We ran hybrid DFT (HSE06) on monoclinic Ca5P8 (space group C2/m) and found that its lattice thermal conductivity along the most conductive direction at 300 K from the Boltzmann transport equation with HSE06 is 5.35 W/(m K).
We ran hybrid DFT (HSE06) on tetragonal BeAl2SiO6 (space group P42/nmc) (temperature: 300) and found that its lattice thermal conductivity along the most conductive direction at 300 K from the Boltzmann transport equation with HSE06 is 44.29 W/(m K), its average lattice thermal conductivity without isotope scattering at 300 K from the Boltzmann transport equation using HSE06 is 37.90 W/(m K), its Γ_4ph/Γ_total of heat-carrying modes (300 K, BTE, HSE06) is 2.0 %, its phonon MFP at 50% of cumulative κL at 300 K from the HSE06 Boltzmann transport equation is 89.0 nm, its HSE06 lattice thermal conductivity in the a direction at 300 K from the phonon BTE is 44.29 W/(m K) and its κL along b at 300 K (BTE, HSE06) is 44.29 W/(m K).
When Cs4BaSr3As4O12 (space group P3) is calculated with hybrid DFT (HSE06), the lattice thermal conductivity along the most conductive direction at 300 K from the Boltzmann transport equation with HSE06 is 0.99 W/(m K).
When YbYHf2Si8C3N11 (space group P1) (temperature: 300) is calculated with hybrid DFT (HSE06), the lattice thermal conductivity along the most conductive direction at 300 K from the Boltzmann transport equation with HSE06 is 2.93 W/(m K), the average lattice thermal conductivity without isotope scattering at 300 K from the Boltzmann transport equation using HSE06 is 2.75 W/(m K), the Γ_4ph/Γ_total of heat-carrying modes (300 K, BTE, HSE06) is 9.9 %, the phonon MFP at 50% of cumulative κL at 300 K from the HSE06 Boltzmann transport equation is 4.1 nm, the HSE06 lattice thermal conductivity in the a direction at 300 K from the phonon BTE is 2.76 W/(m K) and the κL along b at 300 K (BTE, HSE06) is 2.90 W/(m K).
When monoclinic Pb3Cu8ZnO8 (space group P2) (temperature: 300) is calculated with hybrid DFT (HSE06), the lattice thermal conductivity along the most conductive direction at 300 K from the Boltzmann transport equation with HSE06 is 3.35 W/(m K), the average lattice thermal conductivity without isotope scattering at 300 K from the Boltzmann transport equation using HSE06 is 2.80 W/(m K), the Γ_4ph/Γ_total of heat-carrying modes (300 K, BTE, HSE06) is 9.9 %, the phonon MFP at 50% of cumulative κL at 300 K from the HSE06 Boltzmann transport equation is 56.0 nm, the HSE06 lattice thermal conductivity in the a direction at 300 K from the phonon BTE is 3.30 W/(m K) and the κL along b at 300 K (BTE, HSE06) is 2.31 W/(m K).
When triclinic Rb2Si4O9 (space group P-1) (temperature: 300) is calculated with hybrid DFT (HSE06), the lattice thermal conductivity along the most conductive direction at 300 K from the Boltzmann transport equation with HSE06 is 1.42 W/(m K), the average lattice thermal conductivity without isotope scattering at 300 K from the Boltzmann transport equation using HSE06 is 1.15 W/(m K), the Γ_4ph/Γ_total of heat-carrying modes (300 K, BTE, HSE06) is 19.1 %, the phonon MFP at 50% of cumulative κL at 300 K from the HSE06 Boltzmann transport equation is 6.4 nm, the HSE06 lattice thermal conductivity in the a direction at 300 K from the phonon BTE is 1.41 W/(m K) and the κL along b at 300 K (BTE, HSE06) is 1.36 W/(m K).
We ran hybrid DFT (HSE06) on scheelite-type CaZnF4 (temperature: 300) and found that its lattice thermal conductivity along the most conductive direction at 300 K from the Boltzmann transport equation with HSE06 is 2.60 W/(m K), its average lattice thermal conductivity without isotope scattering at 300 K from the Boltzmann transport equation using HSE06 is 2.43 W/(m K), its Γ_4ph/Γ_total of heat-carrying modes (300 K, BTE, HSE06) is 12.0 %, its phonon MFP at 50% of cumulative κL at 300 K from the HSE06 Boltzmann transport equation is 6.2 nm, its HSE06 lattice thermal conductivity in the a direction at 300 K from the phonon BTE is 2.60 W/(m K) and its κL along b at 300 K (BTE, HSE06) is 2.60 W/(m K).
When Rb2Si2O5 (space group P-43m) (temperature: 300) is calculated with hybrid DFT (HSE06), the lattice thermal conductivity along the most conductive direction at 300 K from the Boltzmann transport equation with HSE06 is 1.12 W/(m K), the average lattice thermal conductivity without isotope scattering at 300 K from the Boltzmann transport equation using HSE06 is 1.14 W/(m K), the Γ_4ph/Γ_total of heat-carrying modes (300 K, BTE, HSE06) is 13.7 %, the phonon MFP at 50% of cumulative κL at 300 K from the HSE06 Boltzmann transport equation is 15.6 nm, the HSE06 lattice thermal conductivity in the a direction at 300 K from the phonon BTE is 1.12 W/(m K) and the κL along b at 300 K (BTE, HSE06) is 1.12 W/(m K).
We ran hybrid DFT (HSE06) on orthorhombic Be2GeSiN4 (space group C2221) and found that its lattice thermal conductivity along the most conductive direction at 300 K from the Boltzmann transport equation with HSE06 is 80.31 W/(m K).
When tetragonal HgZn2Be7Te10 (space group P-4m2) (temperature: 300) is calculated with hybrid DFT (HSE06), the lattice thermal conductivity along the most conductive direction at 300 K from the Boltzmann transport equation with HSE06 is 10.65 W/(m K), the average lattice thermal conductivity without isotope scattering at 300 K from the Boltzmann transport equation using HSE06 is 9.09 W/(m K), the Γ_4ph/Γ_total of heat-carrying modes (300 K, BTE, HSE06) is 10.6 %, the phonon MFP at 50% of cumulative κL at 300 K from the HSE06 Boltzmann transport equation is 47.7 nm, the HSE06 lattice thermal conductivity in the a direction at 300 K from the phonon BTE is 10.65 W/(m K) and the κL along b at 300 K (BTE, HSE06) is 10.65 W/(m K).
We ran hybrid DFT (HSE06) on orthorhombic ZrSnO4 (space group Cmmm) (temperature: 300) and found that its lattice thermal conductivity along the most conductive direction at 300 K from the Boltzmann transport equation with HSE06 is 41.21 W/(m K), its average lattice thermal conductivity without isotope scattering at 300 K from the Boltzmann transport equation using HSE06 is 31.33 W/(m K), its Γ_4ph/Γ_total of heat-carrying modes (300 K, BTE, HSE06) is 3.4 %, its phonon MFP at 50% of cumulative κL at 300 K from the HSE06 Boltzmann transport equation is 63.6 nm, its HSE06 lattice thermal conductivity in the a direction at 300 K from the phonon BTE is 24.50 W/(m K) and its κL along b at 300 K (BTE, HSE06) is 25.64 W/(m K).
We ran hybrid DFT (HSE06) on orthorhombic Zn2AsN3 (space group Imm2) (temperature: 300) and found that its lattice thermal conductivity along the most conductive direction at 300 K from the Boltzmann transport equation with HSE06 is 48.70 W/(m K), its average lattice thermal conductivity without isotope scattering at 300 K from the Boltzmann transport equation using HSE06 is 44.76 W/(m K), its Γ_4ph/Γ_total of heat-carrying modes (300 K, BTE, HSE06) is 4.1 %, its phonon MFP at 50% of cumulative κL at 300 K from the HSE06 Boltzmann transport equation is 224.8 nm, its HSE06 lattice thermal conductivity in the a direction at 300 K from the phonon BTE is 48.70 W/(m K) and its κL along b at 300 K (BTE, HSE06) is 40.17 W/(m K).